Simulation summary

Within transition-state theory on HSE06-D3(BJ)//r2SCAN+rVV10 with a ωB97M-V cluster correction, the reaction SiH4(g) → SiH3* + H* (dissociative adsorption) at the two atoms of the upper terrace's last dimer (bare Si and bare Si) on otherwise H-passivated Si(001)-2×1 surface with rebonded SB steps (4.73 nm² slab cell) (remark: r2SCAN+rVV10 missed its lab check on barriers) is found to have a log10 of the rate constant of crossing the barrier in s⁻¹ (from the adsorbed state, 800 °C) of 9.4.
Within rev-vdW-DF2, an ordered monolayer of the phosphonic acid C11H25O4P (R-PO(OH)2 → RPO3H* + ½ H2, R = 11-hydroxyundecyl) on clean Mo(110) (3.58 molecules/nm², 1 per cell) (remark: this kind of calculation missed its lab check) is found to have a monolayer thickness (from the uncoated surface's top atom to the molecules', not counting H) of 12.3 Å.
Within ωB97X-D3(BJ), gaseous MoO2EtCl⁺ (doublet, cation of: chloro(ethyl)dioxomolybdenum) is found to have a zero-point energy of 1.910 eV.
Within rev-vdW-DF2 on r2SCAN+rVV10 geometries, one Au atom on free-standing pristine monolayer h-BN (remark: the same calculation in r2SCAN+rVV10 missed its lab check) is found to have a binding energy (at its deepest site, against the free atom, positive if bound) of 0.37 eV and an energy relative to the free atom (at the transition state for passing through) of 7.51 eV.
the reaction AlH3Br* + TaBr4* → TaHBr4* + AlH2Br* on the Al-terminated Al3Ta(110) surface was studied in harmonic transition-state theory on RPBE//rev-vdW-DF2, where its log10 of the forward rate constant in s⁻¹ (200 °C, per site at unit coverages) equals 2.2, its log10 of the forward rate constant in s⁻¹ (300 °C, per site at unit coverages) equals 4.1, its log10 of the forward rate constant in s⁻¹ (400 °C, per site at unit coverages) equals 5.5 and its log10 of the backward rate constant in s⁻¹ (300 °C, per site at unit coverages) equals 4.3.
the elementary step W(CH3)6* + * → W(CH3)5* + CH3* on W(110) was studied in RPBE//rev-vdW-DF2, where its energy of the transition state relative to the gas-phase reactant equals 0.49 eV.
Within ωB97X-D3(BJ), gaseous SiHCl2Br (name: bromodichlorosilane) is found to have a zero-point energy of 0.378 eV, a lowest harmonic wavenumber of 144 cm-1 and a highest harmonic wavenumber of 2336 cm-1.
cyclo[CH2CH2CH2CH2CH2CH2]* → cyclo[CH2CH2CH2CH2CH2CH]* + H* on Si-terminated tetragonal WSi2(112) was studied in rev-vdW-DF2, where its C-H distance in the transition state (breaking bond) equals 1.56 Å, its magnitude of the transition state's imaginary frequency (rigid slab) equals 1241 cm-1, its net Bader charge on the adsorbate in the transition state equals -0.43 e and its zero-point correction to the forward barrier equals -0.16 eV.
GaAs (F-43m) (in compression along [111], other stresses relaxed) was studied in RPBE (remark: not checked against measurements; in r2SCAN an instability sets in before the peak), where its ideal compressive strength (first peak of the true stress) equals 19.2 GPa and its engineering compressive strain at the peak stress equals 20 %.
the step in which adsorbed Si2H6 and adsorbed Cl react to give adsorbed SiH3SiH2 and adsorbed HCl on Ni/Si-terminated NiSi(111) was studied in rev-vdW-DF2, where its Si-H distance in the transition state (breaking bond) equals 2.02 Å, its H-Cl distance in the transition state (forming bond) equals 1.67 Å, its magnitude of the transition state's imaginary frequency (rigid slab) equals 845 cm-1, its net Bader charge on the adsorbate in the transition state equals -0.31 e and its zero-point correction to the forward barrier equals -0.10 eV.
cyclopentadienyl formation on Rh(211) via cyclo[CH(O)CHCHCHCH]* → C5H5* + O* was studied in harmonic transition-state theory on optB88-vdW//rev-vdW-DF2 (remark: the same calculation in rev-vdW-DF2 missed its lab check on barriers), where its log10 of the forward rate constant in s⁻¹ (200 °C) equals 7.3, its log10 of the forward rate constant in s⁻¹ (300 °C) equals 8.3, its log10 of the forward rate constant in s⁻¹ (400 °C) equals 9.0 and its log10 of the backward rate constant in s⁻¹ (300 °C, per site at unit coverages) equals -0.4.
polar o-Hf0.5Zr0.5O2 with 6.25% of the cations replaced by Y and 1.56% of the O sites left vacant as compensation ((111) film, -2% biaxial strain, Hf15Zr15Y2O63 SQS cell, homogeneous polarization switching via the tetragonal phase) was studied in HSE06 on r2SCAN+rVV10 geometries (remark: not checked against measurements), where its switching barrier equals 38.7 meV per formula unit.